LDA predicts that 33R-carborundum (space group R3m) has a calculated smallest direct gap of 3.070 eV. Measurements on SiC (3C, F-43m) find a smallest direct gap of 6.0 eV (298 K).
SevenNet-l3i5 (machine-learned potential) gives tetragonal Ge2HfSnO6 (space group P4/mmm) an energy of formation of -1.54 eV/atom.
GGA-PBE gives trigonal YInGa2O6 (space group P-3m1) an energy of formation of -2.21 eV/atom.
PET-MAD-S 1.6+D3(BJ) (machine-learned potential) predicts that TiZrS4 (space group P3m1) (-0.75% uniaxial strain along [11-20]) (remark: without LO-TO splitting) has a top optical phonon of 384 cm-1.
GGA-PBEsol predicts that KScHf2O6 (space group Amm2) has a calculated band gap of 3.46 eV.
PET-MAD-S 1.6+D3(BJ) (machine-learned potential) gives tetragonal γ-lithium aluminium oxide (+1.6% biaxial strain in the (001) plane) an energy relative to the unstrained cell of 2.664 meV/atom and a mean in-plane stress, positive in tension of 2.611 GPa.
SCAN predicts that monoclinic TiTaWSi6 (space group P2) has a density of states within about 0.2 eV of the Fermi level of 0.321 states/eV per atom.
GGA-PBE predicts that cubic PbTiO3 (space group Pm-3m) has a hole mass (harmonic mean over directions) of 0.426 m_e.
PET-OMAD-S (machine-learned potential) predicts that tetragonal Sn3STe2 (space group I4/mmm) has an energy of formation of -0.31 eV/atom.
GGA-PBEsol predicts that cubic tricesium antimonide (+2.4% uniaxial strain along [110], other dimensions held) (remark: doubtful) has a mean electronic relative permittivity of 8.115 and a long-wavelength refractive index (mean over directions) of 2.849. Experimentally, unstrained Cs3Sb (phase not stated) has a refractive index of 3.81 (at 650 nm).
r²SCAN predicts that orthorhombic Fe2S2O9 (space group Fdd2) has a net moment of 0.00 μB/atom.
r²SCAN gives YLuTa2O8 (space group C2) (+1.2% biaxial strain in the (001) plane) a longest distance from Y to its first shell of neighbours of 2.464 Å and a strain normal to the (001) plane of -1.024 %.
PBE+D3(BJ) predicts that monoclinic Sr2Ga3Al5 (space group P2) has a volume of 21.2 Å³/atom.
GGA-PBEsol gives tetragonal TiMoRu2 (space group P4/mmm) an energy of formation of -0.27 eV/atom.
PET-MAD-S 1.6+D3(BJ) (machine-learned potential) predicts that hexagonal InNbC2 (space group P63mc) (-4.5% biaxial strain in the (0001) plane) has an energy relative to the unstrained cell of 37.85 meV/atom and a mean in-plane stress, positive in tension of -9.696 GPa.
r²SCAN predicts that SnS2 (space group Fd-3m) (+1% uniaxial strain along [110]) has a static permittivity of 12.6. Experimentally, unstrained SnS2 (P-3m1) has a static permittivity of 6.2 (along c, infrared reflectivity).